Simulation summary

Crystal & Case & Theory & Result \\
\hline
t-hafnium oxide & Sc incorporated on the Hf sublattice & DFT-r2SCAN & Bader charge of the Sc atom (defect charge +1) 2.13 e; Bader charge of the Sc atom (defect charge -1) 2.13 e \\
bare bixbyite Sc2O3(111) & top Sc atom (originally bonded to 5 O), 1.67 nm² cell & r2SCAN+rVV10 & Bader charge of the Sc atom 2.08 e; length of the Sc atom's shortest bond to the surface 2.03 Å \\